Relaxed structures from a DFT study of these cases:
- a 2-atom Bi cluster on β-Si3N4(10-10) with 4.5 NH2 and 4.5 NH per nm²
- a single Bi adatom on β-Si3N4(10-10) with 4.5 NH2 and 4.5 NH per nm²
- a 3-atom Bi cluster on β-Si3N4(10-10) with 4.5 NH2 and 4.5 NH per nm²
- a 4-atom Bi cluster on β-Si3N4(10-10) with 4.5 NH2 and 4.5 NH per nm²
- a 5-atom Bi cluster on β-Si3N4(10-10) with 4.5 NH2 and 4.5 NH per nm²
- a 6-atom Bi cluster on β-Si3N4(10-10) with 4.5 NH2 and 4.5 NH per nm²

They can include metastable forms and reference structures, such as a clean host or a free molecule. Learned potentials proposed many of the starting structures, and made any amorphous part.

A slab (Bi3H30N54Si36, net moment 1 μB), relaxed in r2SCAN+rVV10 with the first 48 atoms held:
123
Lattice="11.5584 0 0 -1.5723 11.451 0 0 0 27.6" pbc="T T F"
H 10.956 0.417 2
H 8.768 2.326 2
H 6.58 4.234 2
H 4.391 6.142 2
H 2.203 8.051 2
H 0.014 9.96 2
H 4.838 0.961 3.159
H 2.649 2.87 3.159
H 0.461 4.778 3.159
H 9.831 6.686 3.159
H 7.642 8.595 3.159
H 5.454 10.504 3.159
Si 10.872 0.317 3.477
Si 8.683 2.225 3.477
Si 6.495 4.134 3.477
Si 4.306 6.042 3.477
Si 2.118 7.951 3.477
Si -0.071 9.859 3.477
N 5.232 0.477 3.956
N 9.247 0.663 3.975
N 3.044 2.386 3.956
N 7.058 2.571 3.975
N 0.855 4.294 3.956
N 4.87 4.48 3.975
N 10.225 6.203 3.956
N 2.681 6.388 3.975
N 8.037 8.111 3.956
N 0.493 8.297 3.975
N 5.848 10.02 3.956
N 9.863 10.205 3.975
N 0.355 1.511 4.179
N 9.725 3.42 4.179
N 7.536 5.328 4.179
N 5.348 7.237 4.179
N 3.159 9.145 4.179
N 0.971 11.054 4.179
Si 1.998 1.186 4.629
Si -0.19 3.095 4.629
Si 9.18 5.004 4.629
Si 6.991 6.912 4.629
Si 4.803 8.82 4.629
Si 2.614 10.729 4.629
Si 6.138 1.516 4.997
Si 3.95 3.425 4.997
Si 1.761 5.333 4.997
Si -0.427 7.242 4.997
Si 8.943 9.15 4.997
Si 6.754 11.059 4.997
N 7.258 0.602 5.949
N 5.065 2.503 5.947
N 2.875 4.417 5.947
N 0.691 6.327 5.945
N 10.057 8.231 5.938
N 7.87 10.147 5.944
N 2.102 1.264 6.356
N -0.085 3.167 6.359
N 9.294 5.087 6.359
N 7.118 7.006 6.359
N 4.927 8.917 6.359
N 2.733 10.83 6.358
Si 3.244 0.369 7.314
Si 1.061 2.275 7.311
Si 10.429 4.183 7.307
Si 8.235 6.089 7.312
Si 6.053 8.003 7.312
Si 3.862 9.917 7.311
Si 7.393 0.747 7.674
Si 5.194 2.648 7.673
Si 3.007 4.562 7.675
Si 0.829 6.46 7.669
Si 10.186 8.362 7.657
Si 8.004 10.284 7.666
N 6.841 2.326 8.143
N 4.646 4.229 8.137
N 0.263 8.036 8.138
N 9.646 9.943 8.114
N 9.045 0.423 8.151
N 2.466 6.149 8.158
N 4.154 1.442 8.282
N 1.958 3.358 8.274
N -0.232 5.265 8.283
N 9.146 7.16 8.311
N 6.974 9.069 8.295
N 4.792 10.979 8.278
N 0.179 1.25 8.417
N 9.542 3.168 8.408
N 7.347 5.063 8.394
N 5.165 6.966 8.38
N 2.957 8.893 8.381
N 0.777 10.795 8.405
Si 10.107 1.605 8.845
Si 1.32 9.209 8.837
Si -0.871 11.11 8.842
Si 7.899 3.488 8.859
Si 5.709 5.386 8.851
Si 3.54 7.321 8.865
H 9.546 6.677 9.106
H -0.007 4.918 9.213
H 7.28 8.656 9.165
H 3.99 1.409 9.28
H 1.962 3.186 9.275
H 4.852 10.752 9.259
N 1.184 8.917 10.539
N -1.182 10.903 10.534
N 10.001 1.465 10.613
N 7.845 3.229 10.572
N 5.617 5.094 10.552
N 3.529 7.152 10.584
H -1.246 9.947 10.848
H 10.291 0.514 10.858
H 9.035 1.667 10.89
H 6.919 3.43 10.941
H 4.681 5.203 10.932
H 0.366 8.428 10.867
H 4.377 7.47 11.034
H 2.732 7.625 11
H 8.509 3.803 11.085
H 6.257 5.628 11.127
H 1.445 9.643 11.192
H -0.609 11.436 11.181
Bi 1.051 4.973 11.81
Bi 2.489 2.45 12.146
Bi 11.152 2.555 12.566

A slab (Bi3H30N54Si36, net moment 1 μB), relaxed in r2SCAN+rVV10 with the first 48 atoms held:
123
Lattice="11.5584 0 0 -1.5723 11.451 0 0 0 27.6" pbc="T T F"
H 10.956 0.417 2
H 8.768 2.326 2
H 6.58 4.234 2
H 4.391 6.142 2
H 2.203 8.051 2
H 0.014 9.96 2
H 4.838 0.961 3.159
H 2.649 2.87 3.159
H 0.461 4.778 3.159
H 9.831 6.686 3.159
H 7.642 8.595 3.159
H 5.454 10.504 3.159
Si 10.872 0.317 3.477
Si 8.683 2.225 3.477
Si 6.495 4.134 3.477
Si 4.306 6.042 3.477
Si 2.118 7.951 3.477
Si -0.071 9.859 3.477
N 5.232 0.477 3.956
N 9.247 0.663 3.975
N 3.044 2.386 3.956
N 7.058 2.571 3.975
N 0.855 4.294 3.956
N 4.87 4.48 3.975
N 10.225 6.203 3.956
N 2.681 6.388 3.975
N 8.037 8.111 3.956
N 0.493 8.297 3.975
N 5.848 10.02 3.956
N 9.863 10.205 3.975
N 0.355 1.511 4.179
N 9.725 3.42 4.179
N 7.536 5.328 4.179
N 5.348 7.237 4.179
N 3.159 9.145 4.179
N 0.971 11.054 4.179
Si 1.998 1.186 4.629
Si -0.19 3.095 4.629
Si 9.18 5.004 4.629
Si 6.991 6.912 4.629
Si 4.803 8.82 4.629
Si 2.614 10.729 4.629
Si 6.138 1.516 4.997
Si 3.95 3.425 4.997
Si 1.761 5.333 4.997
Si -0.427 7.242 4.997
Si 8.943 9.15 4.997
Si 6.754 11.059 4.997
N 2.874 4.418 5.945
N 0.686 6.323 5.941
N 10.055 8.23 5.937
N 7.868 10.14 5.946
N 7.257 0.606 5.952
N 5.07 2.511 5.95
N 2.12 1.27 6.362
N -0.067 3.176 6.359
N 9.3 5.087 6.356
N 7.105 6.998 6.352
N 4.917 8.906 6.359
N 2.733 10.815 6.361
Si 3.24 0.355 7.318
Si 1.057 2.266 7.315
Si 10.435 4.183 7.305
Si 8.235 6.091 7.299
Si 6.042 7.99 7.31
Si 3.853 9.898 7.316
Si 7.387 0.728 7.681
Si 5.193 2.643 7.678
Si 3.001 4.559 7.671
Si 0.823 6.462 7.664
Si 10.187 8.359 7.656
Si 7.998 10.263 7.671
N 4.636 4.22 8.138
N 2.457 6.141 8.144
N 0.263 8.037 8.12
N 9.638 9.932 8.136
N 9.029 0.392 8.15
N 6.839 2.313 8.178
N 4.152 1.431 8.305
N 1.963 3.343 8.3
N -0.212 5.248 8.287
N 9.147 7.157 8.267
N 6.944 9.066 8.295
N 4.762 10.978 8.304
N 0.163 1.237 8.396
N 9.537 3.15 8.38
N 7.333 5.065 8.371
N 5.151 6.96 8.381
N 2.956 8.879 8.398
N 0.774 10.783 8.405
Si 7.909 3.511 8.824
Si 5.697 5.386 8.848
Si 1.314 9.193 8.849
Si 10.076 1.575 8.851
Si 3.525 7.301 8.875
Si -0.877 11.105 8.853
H 4.474 1.011 9.166
H 2.278 2.933 9.169
H 0.069 4.861 9.177
H 9.294 6.861 9.226
H 7.178 8.697 9.21
H 5.061 10.568 9.179
N 1.168 8.861 10.537
N -1.157 10.935 10.546
N 9.825 1.482 10.565
N 7.893 3.503 10.597
N 5.624 5.091 10.55
N 3.496 7.056 10.579
H 10.102 0.568 10.912
H 6.965 3.782 10.939
H 4.675 5.146 10.904
H 0.278 8.512 10.865
H -1.34 10.006 10.902
H 8.198 2.594 10.956
H 2.644 7.41 11.002
H 10.392 2.151 11.082
H 6.185 5.737 11.107
H 4.297 7.422 11.079
H 1.547 9.515 11.207
H -0.569 11.437 11.196
Bi 9.531 4.993 11.68
Bi 8.356 7.665 11.872
Bi 8.068 5.769 14.087

A slab (Bi3H30N54Si36, net moment 1 μB), relaxed in PBEsol with the first 48 atoms held:
123
Lattice="11.5584 0 0 -1.5723 11.451 0 0 0 27.6" pbc="T T F"
H 10.956 0.417 2
H 8.768 2.326 2
H 6.58 4.234 2
H 4.391 6.142 2
H 2.203 8.051 2
H 0.014 9.96 2
H 4.838 0.961 3.159
H 2.649 2.87 3.159
H 0.461 4.778 3.159
H 9.831 6.686 3.159
H 7.642 8.595 3.159
H 5.454 10.504 3.159
Si 10.872 0.317 3.477
Si 8.683 2.225 3.477
Si 6.495 4.134 3.477
Si 4.306 6.042 3.477
Si 2.118 7.951 3.477
Si -0.071 9.859 3.477
N 5.232 0.477 3.956
N 9.247 0.663 3.975
N 3.044 2.386 3.956
N 7.058 2.571 3.975
N 0.855 4.294 3.956
N 4.87 4.48 3.975
N 10.225 6.203 3.956
N 2.681 6.388 3.975
N 8.037 8.111 3.956
N 0.493 8.297 3.975
N 5.848 10.02 3.956
N 9.863 10.205 3.975
N 0.355 1.511 4.179
N 9.725 3.42 4.179
N 7.536 5.328 4.179
N 5.348 7.237 4.179
N 3.159 9.145 4.179
N 0.971 11.054 4.179
Si 1.998 1.186 4.629
Si -0.19 3.095 4.629
Si 9.18 5.004 4.629
Si 6.991 6.912 4.629
Si 4.803 8.82 4.629
Si 2.614 10.729 4.629
Si 6.138 1.516 4.997
Si 3.95 3.425 4.997
Si 1.761 5.333 4.997
Si -0.427 7.242 4.997
Si 8.943 9.15 4.997
Si 6.754 11.059 4.997
N 10.062 8.236 5.944
N 7.874 10.153 5.95
N 7.26 0.605 5.955
N 5.066 2.505 5.954
N 2.877 4.417 5.955
N 0.691 6.327 5.952
N 2.105 1.265 6.362
N -0.08 3.171 6.364
N 9.302 5.093 6.365
N 7.123 7.01 6.365
N 4.932 8.919 6.365
N 2.738 10.832 6.365
Si 3.25 0.376 7.327
Si 1.07 2.281 7.322
Si 10.438 4.191 7.318
Si 8.242 6.098 7.324
Si 6.06 8.011 7.327
Si 3.87 9.922 7.324
Si 7.4 0.751 7.685
Si 5.199 2.652 7.685
Si 3.013 4.565 7.687
Si 0.835 6.466 7.68
Si 10.192 8.369 7.667
Si 8.006 10.288 7.679
N 9.653 9.951 8.128
N 9.053 0.43 8.166
N 6.849 2.333 8.153
N 4.653 4.234 8.154
N 2.473 6.155 8.167
N 0.271 8.044 8.151
N 4.162 1.443 8.304
N 1.961 3.364 8.298
N -0.236 5.279 8.316
N 9.153 7.164 8.345
N 6.994 9.06 8.331
N 4.813 10.971 8.298
N 0.189 1.26 8.437
N 9.551 3.177 8.425
N 7.355 5.07 8.412
N 5.173 6.973 8.405
N 2.966 8.899 8.407
N 0.785 10.805 8.432
Si 10.115 1.613 8.87
Si 7.906 3.493 8.882
Si 5.717 5.391 8.878
Si 3.545 7.323 8.892
Si 1.326 9.216 8.866
Si -0.868 11.118 8.872
H 9.671 6.598 9.028
H 7.464 8.529 9.071
H 0.036 4.898 9.234
H 3.978 1.419 9.308
H 1.954 3.197 9.312
H 4.959 10.67 9.259
N 9.994 1.48 10.643
N 7.846 3.229 10.602
N 5.624 5.093 10.586
N 3.496 7.136 10.616
N 1.184 8.915 10.575
N -1.203 10.93 10.566
H 10.298 0.515 10.884
H 9.008 1.704 10.899
H 0.359 8.405 10.885
H -1.238 9.969 10.903
H 6.908 3.477 10.954
H 4.67 5.193 10.955
H 2.681 7.651 10.989
H 8.523 3.812 11.108
H 4.341 7.469 11.084
H 0.926 0.057 11.21
H 6.249 5.665 11.159
H 1.403 9.668 11.228
Bi 1.171 4.891 11.775
Bi 2.429 2.31 12.278
Bi 11.093 2.594 12.566

A slab (Bi3H30N54Si36, net moment 1 μB), relaxed in rev-vdW-DF2 with the first 48 atoms held:
123
Lattice="11.5584 0 0 -1.5723 11.451 0 0 0 27.6" pbc="T T F"
H 10.956 0.417 2
H 8.768 2.326 2
H 6.58 4.234 2
H 4.391 6.142 2
H 2.203 8.051 2
H 0.014 9.96 2
H 4.838 0.961 3.159
H 2.649 2.87 3.159
H 0.461 4.778 3.159
H 9.831 6.686 3.159
H 7.642 8.595 3.159
H 5.454 10.504 3.159
Si 10.872 0.317 3.477
Si 8.683 2.225 3.477
Si 6.495 4.134 3.477
Si 4.306 6.042 3.477
Si 2.118 7.951 3.477
Si -0.071 9.859 3.477
N 5.232 0.477 3.956
N 9.247 0.663 3.975
N 3.044 2.386 3.956
N 7.058 2.571 3.975
N 0.855 4.294 3.956
N 4.87 4.48 3.975
N 10.225 6.203 3.956
N 2.681 6.388 3.975
N 8.037 8.111 3.956
N 0.493 8.297 3.975
N 5.848 10.02 3.956
N 9.863 10.205 3.975
N 0.355 1.511 4.179
N 9.725 3.42 4.179
N 7.536 5.328 4.179
N 5.348 7.237 4.179
N 3.159 9.145 4.179
N 0.971 11.054 4.179
Si 1.998 1.186 4.629
Si -0.19 3.095 4.629
Si 9.18 5.004 4.629
Si 6.991 6.912 4.629
Si 4.803 8.82 4.629
Si 2.614 10.729 4.629
Si 6.138 1.516 4.997
Si 3.95 3.425 4.997
Si 1.761 5.333 4.997
Si -0.427 7.242 4.997
Si 8.943 9.15 4.997
Si 6.754 11.059 4.997
N 10.058 8.232 5.949
N 7.259 0.603 5.959
N 5.066 2.504 5.958
N 2.876 4.418 5.958
N 0.692 6.328 5.956
N 7.871 10.148 5.953
N 2.102 1.265 6.367
N -0.085 3.168 6.37
N 9.295 5.087 6.37
N 7.119 7.008 6.369
N 4.928 8.919 6.369
N 2.733 10.831 6.368
Si 3.252 0.38 7.335
Si 1.07 2.285 7.333
Si 10.438 4.194 7.329
Si 8.244 6.099 7.334
Si 6.061 8.014 7.332
Si 3.871 9.927 7.331
Si 7.407 0.762 7.691
Si 5.207 2.663 7.69
Si 3.02 4.578 7.693
Si 0.843 6.476 7.687
Si 10.2 8.377 7.673
Si 8.017 10.299 7.682
N 9.665 9.965 8.127
N 9.063 0.444 8.166
N 6.859 2.347 8.159
N 4.664 4.25 8.154
N 2.484 6.169 8.179
N 0.281 8.056 8.157
N 4.165 1.455 8.31
N 1.969 3.372 8.303
N -0.222 5.28 8.312
N 9.155 7.175 8.338
N 6.985 9.084 8.32
N 4.804 10.993 8.304
N 7.365 5.086 8.447
N 5.184 6.989 8.433
N 2.975 8.915 8.432
N 0.199 1.272 8.471
N 9.561 3.19 8.463
N 0.795 10.818 8.457
Si 10.12 1.619 8.896
Si 7.911 3.503 8.908
Si 5.722 5.402 8.9
Si 3.554 7.337 8.916
Si 1.333 9.225 8.886
Si -0.859 11.124 8.89
H 9.548 6.692 9.147
H 7.282 8.673 9.205
H 3.99 1.426 9.315
H 1.963 3.205 9.315
H -0.011 4.943 9.259
H 4.847 10.774 9.297
N 7.832 3.222 10.628
N 5.607 5.086 10.607
N 3.521 7.148 10.643
N 1.183 8.914 10.595
N -1.197 10.891 10.582
N 9.984 1.453 10.671
H 10.268 0.489 10.911
H 9.006 1.665 10.935
H 0.351 8.418 10.908
H -1.275 9.921 10.884
H 6.888 3.422 10.981
H 4.656 5.191 10.973
H 2.709 7.63 11.047
H 4.367 7.476 11.109
H 8.488 3.803 11.161
H 6.239 5.629 11.2
H 1.43 9.648 11.258
H -0.628 11.418 11.252
Bi 1.037 4.957 11.873
Bi 2.485 2.414 12.213
Bi 11.129 2.53 12.647

A slab (Bi3H30N54Si36, net moment 1 μB), relaxed in PBEsol with the first 48 atoms held:
123
Lattice="11.5584 0 0 -1.5723 11.451 0 0 0 27.6" pbc="T T F"
H 10.956 0.417 2
H 8.768 2.326 2
H 6.58 4.234 2
H 4.391 6.142 2
H 2.203 8.051 2
H 0.014 9.96 2
H 4.838 0.961 3.159
H 2.649 2.87 3.159
H 0.461 4.778 3.159
H 9.831 6.686 3.159
H 7.642 8.595 3.159
H 5.454 10.504 3.159
Si 10.872 0.317 3.477
Si 8.683 2.225 3.477
Si 6.495 4.134 3.477
Si 4.306 6.042 3.477
Si 2.118 7.951 3.477
Si -0.071 9.859 3.477
N 5.232 0.477 3.956
N 9.247 0.663 3.975
N 3.044 2.386 3.956
N 7.058 2.571 3.975
N 0.855 4.294 3.956
N 4.87 4.48 3.975
N 10.225 6.203 3.956
N 2.681 6.388 3.975
N 8.037 8.111 3.956
N 0.493 8.297 3.975
N 5.848 10.02 3.956
N 9.863 10.205 3.975
N 0.355 1.511 4.179
N 9.725 3.42 4.179
N 7.536 5.328 4.179
N 5.348 7.237 4.179
N 3.159 9.145 4.179
N 0.971 11.054 4.179
Si 1.998 1.186 4.629
Si -0.19 3.095 4.629
Si 9.18 5.004 4.629
Si 6.991 6.912 4.629
Si 4.803 8.82 4.629
Si 2.614 10.729 4.629
Si 6.138 1.516 4.997
Si 3.95 3.425 4.997
Si 1.761 5.333 4.997
Si -0.427 7.242 4.997
Si 8.943 9.15 4.997
Si 6.754 11.059 4.997
N 0.689 6.329 5.948
N 10.057 8.231 5.946
N 7.26 0.61 5.958
N 5.073 2.516 5.956
N 2.878 4.422 5.951
N 7.868 10.141 5.953
N 2.128 1.272 6.368
N -0.059 3.18 6.364
N 9.309 5.094 6.361
N 7.11 7.002 6.356
N 4.923 8.91 6.365
N 2.738 10.818 6.368
Si 3.248 0.361 7.332
Si 1.065 2.271 7.326
Si 10.444 4.192 7.315
Si 8.243 6.098 7.309
Si 6.049 7.994 7.32
Si 3.86 9.903 7.329
Si 7.391 0.734 7.692
Si 5.196 2.647 7.69
Si 3.005 4.562 7.683
Si 0.827 6.466 7.677
Si 10.191 8.363 7.671
Si 8 10.268 7.683
N 0.269 8.044 8.144
N 9.032 0.398 8.171
N 6.842 2.318 8.19
N 4.641 4.225 8.161
N 2.462 6.145 8.156
N 9.641 9.938 8.15
N 4.159 1.431 8.34
N 1.975 3.338 8.332
N -0.197 5.243 8.316
N 9.149 7.161 8.292
N 6.94 9.075 8.322
N 4.763 10.983 8.335
N 0.171 1.238 8.411
N 9.544 3.156 8.392
N 7.341 5.071 8.386
N 5.161 6.966 8.401
N 2.968 8.884 8.422
N 0.783 10.789 8.433
Si 7.916 3.516 8.844
Si 10.085 1.583 8.876
Si 5.707 5.391 8.878
Si 3.532 7.3 8.899
Si 1.325 9.197 8.882
Si -0.871 11.107 8.879
H 4.594 0.927 9.117
H 2.406 2.843 9.117
H 0.185 4.777 9.141
H 5.163 10.499 9.143
H 7.218 8.666 9.221
H 9.285 6.863 9.265
N 9.849 1.507 10.599
N 7.893 3.499 10.621
N 5.654 5.107 10.59
N 3.493 7.037 10.607
N 1.203 8.863 10.58
N -1.164 10.924 10.577
H 10.231 0.614 10.947
H 4.696 5.218 10.948
H 0.285 8.576 10.925
H 10.136 9.99 10.909
H 8.215 2.576 10.973
H 6.948 3.798 10.954
H 2.614 7.403 11.001
H 10.383 2.24 11.084
H 6.25 5.763 11.123
H 4.283 7.448 11.11
H 1.627 9.521 11.235
H -0.518 11.361 11.236
Bi 9.54 4.978 11.663
Bi 8.357 7.646 11.904
Bi 8.192 5.761 14.127

A slab (Bi3H30N54Si36, net moment 1 μB), relaxed in rev-vdW-DF2 with the first 48 atoms held:
123
Lattice="11.5584 0 0 -1.5723 11.451 0 0 0 27.6" pbc="T T F"
H 10.956 0.417 2
H 8.768 2.326 2
H 6.58 4.234 2
H 4.391 6.142 2
H 2.203 8.051 2
H 0.014 9.96 2
H 4.838 0.961 3.159
H 2.649 2.87 3.159
H 0.461 4.778 3.159
H 9.831 6.686 3.159
H 7.642 8.595 3.159
H 5.454 10.504 3.159
Si 10.872 0.317 3.477
Si 8.683 2.225 3.477
Si 6.495 4.134 3.477
Si 4.306 6.042 3.477
Si 2.118 7.951 3.477
Si -0.071 9.859 3.477
N 5.232 0.477 3.956
N 9.247 0.663 3.975
N 3.044 2.386 3.956
N 7.058 2.571 3.975
N 0.855 4.294 3.956
N 4.87 4.48 3.975
N 10.225 6.203 3.956
N 2.681 6.388 3.975
N 8.037 8.111 3.956
N 0.493 8.297 3.975
N 5.848 10.02 3.956
N 9.863 10.205 3.975
N 0.355 1.511 4.179
N 9.725 3.42 4.179
N 7.536 5.328 4.179
N 5.348 7.237 4.179
N 3.159 9.145 4.179
N 0.971 11.054 4.179
Si 1.998 1.186 4.629
Si -0.19 3.095 4.629
Si 9.18 5.004 4.629
Si 6.991 6.912 4.629
Si 4.803 8.82 4.629
Si 2.614 10.729 4.629
Si 6.138 1.516 4.997
Si 3.95 3.425 4.997
Si 1.761 5.333 4.997
Si -0.427 7.242 4.997
Si 8.943 9.15 4.997
Si 6.754 11.059 4.997
N 10.057 8.232 5.949
N 7.258 0.607 5.963
N 5.071 2.512 5.961
N 2.875 4.419 5.956
N 0.687 6.324 5.952
N 7.869 10.141 5.958
N 2.121 1.272 6.371
N -0.066 3.178 6.368
N 9.3 5.088 6.366
N 7.103 6.998 6.362
N 4.916 8.907 6.369
N 2.732 10.815 6.371
Si 3.248 0.365 7.338
Si 1.065 2.277 7.335
Si 10.443 4.194 7.324
Si 8.242 6.101 7.318
Si 6.049 7.999 7.329
Si 3.861 9.908 7.337
Si 7.4 0.744 7.699
Si 5.206 2.657 7.697
Si 3.014 4.574 7.689
Si 0.837 6.477 7.681
Si 10.198 8.374 7.675
Si 8.01 10.277 7.691
N 0.281 8.058 8.14
N 9.046 0.412 8.173
N 6.855 2.332 8.198
N 4.654 4.24 8.16
N 2.474 6.162 8.163
N 9.653 9.949 8.164
N 4.16 1.444 8.332
N 1.973 3.357 8.326
N -0.202 5.263 8.31
N 9.154 7.17 8.292
N 6.951 9.081 8.32
N 4.77 10.993 8.33
N 0.181 1.257 8.444
N 9.556 3.172 8.429
N 7.35 5.088 8.422
N 5.169 6.983 8.433
N 2.975 8.901 8.453
N 0.791 10.804 8.457
Si 10.091 1.592 8.899
Si 7.922 3.528 8.874
Si 5.71 5.402 8.898
Si 3.537 7.315 8.925
Si 1.327 9.208 8.898
Si -0.863 11.121 8.903
H 4.473 1.024 9.207
H 2.274 2.952 9.212
H 0.046 4.896 9.228
H 5.054 10.589 9.223
H 9.255 6.905 9.275
H 7.158 8.725 9.258
N 9.83 1.488 10.623
N 5.623 5.093 10.608
N 3.485 7.045 10.636
N 1.168 8.856 10.592
N -1.155 10.943 10.604
N 7.897 3.508 10.656
H 0.262 8.513 10.914
H 10.12 0.566 10.966
H 8.217 2.592 11.012
H 6.957 3.783 10.998
H 4.66 5.149 10.953
H 2.612 7.393 11.044
H -1.357 10.006 10.958
H 10.401 2.164 11.145
H 6.18 5.75 11.174
H 4.276 7.433 11.155
H 1.55 9.511 11.274
H -0.55 11.435 11.261
Bi 9.54 5.037 11.748
Bi 8.334 7.73 11.922
Bi 8.076 5.826 14.168

A slab (Bi4H30N54Si36), relaxed in r2SCAN+rVV10 with the first 48 atoms held:
124
Lattice="11.5584 0 0 -1.5723 11.451 0 0 0 27.6" pbc="T T F"
H 10.956 0.417 2
H 8.768 2.326 2
H 6.58 4.234 2
H 4.391 6.142 2
H 2.203 8.051 2
H 0.014 9.96 2
H 4.838 0.961 3.159
H 2.649 2.87 3.159
H 0.461 4.778 3.159
H 9.831 6.686 3.159
H 7.642 8.595 3.159
H 5.454 10.504 3.159
Si 10.872 0.317 3.477
Si 8.683 2.225 3.477
Si 6.495 4.134 3.477
Si 4.306 6.042 3.477
Si 2.118 7.951 3.477
Si -0.071 9.859 3.477
N 5.232 0.477 3.956
N 9.247 0.663 3.975
N 3.044 2.386 3.956
N 7.058 2.571 3.975
N 0.855 4.294 3.956
N 4.87 4.48 3.975
N 10.225 6.203 3.956
N 2.681 6.388 3.975
N 8.037 8.111 3.956
N 0.493 8.297 3.975
N 5.848 10.02 3.956
N 9.863 10.205 3.975
N 0.355 1.511 4.179
N 9.725 3.42 4.179
N 7.536 5.328 4.179
N 5.348 7.237 4.179
N 3.159 9.145 4.179
N 0.971 11.054 4.179
Si 1.998 1.186 4.629
Si -0.19 3.095 4.629
Si 9.18 5.004 4.629
Si 6.991 6.912 4.629
Si 4.803 8.82 4.629
Si 2.614 10.729 4.629
Si 6.138 1.516 4.997
Si 3.95 3.425 4.997
Si 1.761 5.333 4.997
Si -0.427 7.242 4.997
Si 8.943 9.15 4.997
Si 6.754 11.059 4.997
N 7.256 0.602 5.949
N 5.064 2.505 5.947
N 2.878 4.42 5.948
N 0.692 6.327 5.947
N 10.058 8.233 5.944
N 7.873 10.148 5.947
N 2.106 1.268 6.358
N -0.09 3.165 6.357
N 9.291 5.083 6.358
N 7.116 7.002 6.359
N 4.926 8.914 6.359
N 2.731 10.825 6.357
Si 3.244 0.369 7.314
Si 1.06 2.278 7.311
Si 10.427 4.183 7.308
Si 8.236 6.086 7.313
Si 6.053 8.002 7.311
Si 3.86 9.914 7.31
Si 7.389 0.744 7.673
Si 5.195 2.652 7.671
Si 3.008 4.563 7.677
Si 0.829 6.458 7.674
Si 10.188 8.361 7.665
Si 8.005 10.282 7.67
N 9.039 0.419 8.149
N 6.838 2.325 8.14
N 4.649 4.233 8.135
N 0.266 8.034 8.142
N 9.647 9.944 8.135
N 2.467 6.148 8.166
N 4.158 1.441 8.28
N 1.956 3.362 8.269
N -0.226 5.258 8.276
N 9.14 7.162 8.307
N 6.967 9.073 8.299
N 4.785 10.978 8.285
N 0.173 1.252 8.413
N 9.537 3.167 8.408
N 7.349 5.063 8.398
N 5.165 6.968 8.382
N 2.955 8.891 8.381
N 0.781 10.798 8.409
Si 10.099 1.602 8.839
Si 1.318 9.209 8.844
Si 7.895 3.485 8.861
Si 5.712 5.388 8.854
Si 3.539 7.321 8.862
Si -0.867 11.118 8.85
H -0.107 4.992 9.249
H 9.469 6.731 9.162
H 7.275 8.658 9.168
H 4.931 10.683 9.239
H 4.159 1.271 9.276
H 1.925 3.221 9.276
N 1.16 8.942 10.54
N 9.982 1.46 10.603
N 7.819 3.208 10.571
N 5.624 5.11 10.557
N 3.53 7.176 10.591
N -1.15 10.951 10.557
H 10.295 0.522 10.87
H 9.016 1.658 10.883
H 6.88 3.376 10.925
H 4.697 5.264 10.942
H 0.461 8.303 10.889
H -1.116 9.995 10.885
H 4.37 7.541 11.024
H 2.728 7.664 10.982
H 8.447 3.809 11.099
H 6.296 5.614 11.123
H 1.033 0.054 11.151
H 1.417 9.634 11.227
Bi 2.552 2.61 11.881
Bi -0.769 5.613 11.974
Bi -0.353 2.733 12.363
Bi 1.971 5.266 12.848
